Computed values

[DFT (PBEsol)] ordered Ba₀.₅Ca₀.₅Pd₅ (No. 47), neutral palladium vacancy (site 4 of 5), 24-atom cell: DOS near EF (about ±0.4 eV) = 0.877 states/eV per atom
[DFT (PBEsol)] CY₂, film, in (112̄0) orientation,, about 7 Å thick, with Lu for the outermost Y: DOS near EF (about ±0.2 eV) = 0.837 states/eV per atom
[HSE06+D3(BJ)] BiS₇Ta₄ (No. 12), close pair: DOS near EF (about ±0.4 eV) = 0.416 states/eV per atom
[DFT-LDA] CSi₂ (No. 8), boron-on-carbon substitution (site 1 of 4), 1 in 12 (remark: doubtful: it includes the strain energy of another functional's geometry): substitutional energy = -0.73 eV
[DFT (PBEsol)] CoNi₂Sb (No. 123), silicon-on-antimony substitution, 1 in 8: DOS near EF (about ±0.4 eV) = 0.925 states/eV per atom
[vdW-DF-C09] CaLaCuTe3 (Cmcm), Hg substituting for Cu, 1 in 6 (remark: doubtful: it includes the strain energy of another functional's geometry): substitutional energy = 0.57 eV
[DFT (r2SCAN)] Mo₃Ta₄ (No. 160): calculated VBM–CBM gap = 0.00 eV
[HISS] CoPt₂Sc (No. 123) (remark: doubtful): cell volume per atom = 15.3 Å³/atom
[DFT (r2SCAN)] INZn₂ (No. 62), (100) surface, 9.5 Å film: surface energy per unit area = 0.61 J/m2
[DFT (PBEsol)] ordered WSe₀.₅Te₁.₅, two-dimensional crystal (remark: doubtful): ionization energy = 4.68 eV
[PET-MAD-S 1.6 (machine-learned potential)] Al₂CuPd₆ (No. 69): compression modulus = 146 GPa
[DFT-LDA] Al₅GaInP₇ (No. 160), neutral phosphorus vacancy (site 5 of 7), 42-atom cell: calculated HOMO-LUMO energy gap ΔEHL = 0.000 eV
[LMBJ] CaSSeSr (No. 160), neutral strontium vacancy, 28-atom cell: net spin magnetization integrated over the cell = 2 Bohr magnetons, maximum local spin moment = 0.361 Bohr magnetons
[PBE0] BeCdSn2As4 (I-42m), Mg substituting for Be, 1 in 5: calculated widest DOS gap near the Fermi level EF = 1.294 eV, calculated HOMO-LUMO energy gap ΔEHL = 1.294 eV
[DFT (r2SCAN)] AlGa₅Mn₆ (No. 65), (010) surface, 17.1 Å film: avg. NN distance rNN = 2.659 Å, film thickness t from the outermost nuclear positions = 15.50 Å, closest atom–atom distance = 2.642 Å
[SevenNet-l3i5 (machine-learned potential)] Al₄AsInSb₄ (No. 160), (112̄0) surface, 6.5 Å film: surface energy per unit area = 0.42 J/m2
[DFT (r2SCAN)] ordered TlCl₀.₆Br₀.₄ (No. 12): cell volume per atom = 34.8 Å³/atom
[hybrid DFT (HSE06)] La₄OZn₂ (No. 139), (001) surface, 7.3 Å film: work function Φ = 2.24 eV
[r2SCAN+rVV10] Ca2CdSb2 (Pnma), (010) surface, 9.2 Å film: ionization energy = 4.26 eV
[optB88-vdW] Ga₂IrLaPt (No. 67), zinc-on-gallium substitution (5-fold site), 1 in 12: DOS near EF (about ±0.4 eV) = 0.494 states/eV per atom
[HISS] PdSe2, (11-20) film, about 8 Å thick, with Sn for the outermost Pd: DOS near EF (about ±0.2 eV) = 0.144 states/eV per atom
[hybrid DFT (HSE06)] FO₃PSr (No. 14), hydrogen-on-fluorine substitution, 1 in 4: calculated widest DOS gap near the Fermi level EF = 7.454 eV, calculated HOMO-LUMO energy gap ΔEHL = 7.454 eV
[TM] La2CuO4 (Cmce): DOS near EF (about ±0.4 eV) = 0.157 states/eV per atom
[DD-r2SCANH] O₈Sr₆Ti (No. 225), potassium-on-strontium substitution, 1 in 12 (remark: doubtful: the run may have ended in a false, metastable or unconverged electronic or spin state): calculated widest DOS gap near the Fermi level EF = 4.211 eV, calculated HOMO-LUMO energy gap ΔEHL = 0.000 eV, maximum local spin moment = 0.213 Bohr magnetons
[DFT (r2SCAN)] PtS₂ (No. 227), (001) surface, 10.0 Å film: surface energy per unit area = 0.91 J/m2
[DFT (r2SCAN)] Cs₂GeSb₂ (No. 15), indium-on-germanium substitution, 1 in 6: lattice parameter a = 10.86 Å, unit cell dimension b = 15.49 Å, unit cell dimension c = 7.280 Å, doped-site bond distance d_avg, averaged over the 4 nearest neighbours = 2.873 Å, change in cell volume per atom = 1.064 %
[DFT (r2SCAN)] CaGa₅Sc₄ (No. 123), (110) surface, 7.1 Å film: surface energy per unit area = 1.10 J/m2
[DFT (PBEsol)] GeNi₃ (No. 139): calculated VBM–CBM gap = 0.00 eV
[hybrid DFT (HSE06)] Au₂PdZn₆ (No. 12), (100) surface, 8.3 Å film (remark: doubtful: it includes the strain energy of another functional's geometry): surface energy per unit area = 1.18 J/m2
[DFT (PBEsol)] Au8Ge (I4/mmm), (110) surface, 12.3 Å film: surface energy per unit area = 1.11 J/m2
[r2SCAN+SOC] MgSc2Ru4Al (P4/mmm), Ge substituting for Al, 1 in 4 (remark: doubtful: it includes the strain energy of another functional's geometry): substitutional energy = 0.19 eV
[DFT (PBEsol)] Al₂BaBi₂O₇ (No. 155), cadmium-on-aluminum substitution, 25% Cd: net spin magnetization integrated over the cell = 1 Bohr magnetons, maximum local spin moment = 0.316 Bohr magnetons